crystal, case, method, remark, ΔE_des of the etch product [eV]
am-HfO2 with 6.7 F per nm² of surface, "reaction Hf(C2H5)3* + F* → Hf vacancy + HfF(C2H5)3(g) at a top Hf atom (originally bonded to 5 F and 1 O), 1.19 nm² cell", r2SCAN+rVV10, "not checked against measurements; one patch of a glass that a learned potential made; the surface is metastable, as it has a lower form", 3.84
a-AlF3, "reaction Al(NMe2)2* + F* → Al vacancy + AlF(NMe2)2(g) at a top Al atom (originally bonded to 5 F), 1.39 nm² cell", HSE06-D3(BJ)//r2SCAN+rVV10, not checked against measurements; one site of one small amorphous model, 4.33
"(0001) surface of fluorinated α-Al2O3, 15.3 F atoms/nm²", "reaction AlBr2* + F* → Al vacancy + AlFBr2(g) at a top Al atom (originally bonded to 3 O and 3 F), 1.37 nm² cell", r2SCAN+rVV10, not checked against measurements; a state may be metastable, 2.05